DFT results

formula & space group & system & method & mean bond length at the Zr site for 14-fold coordination [angstrom] & mean bond length at the Ta site for 14-fold coordination [angstrom] \\
\hline
ZrTaGe2Si2 & P2 & 2 + 2 superlattice & PBE & 2.989 & 2.970 \\